Simulation summary

A surface Hf atom (bonded to 5 O and N, and to O of the adsorbate; 1.2 Å below the adsorbate-free surface's top heavy atom) beside adsorbed atomic O on aminated monoclinic HfO2(001) with 3.8 × 10¹⁴ cm⁻² bridging NH2 and 3.8 × 10¹⁴ cm⁻² bridging OH (coverage 0.95 per nm²) was studied in HSE06 ΔSCF on r²SCAN+rVV10 geometries (remark: its lab check passed, but had no case like this; the surface is metastable, as it has a lower form; its calibration, in a metal, may not carry over; at best metastable, as a reacted form is lower; a bond of the surface opens; less sure for a transition metal in a compound), where its Hf 4f7/2 BE (vs. E_vac of the adsorbate-free surface, one-point calibration to experiment) equals 20.42 eV.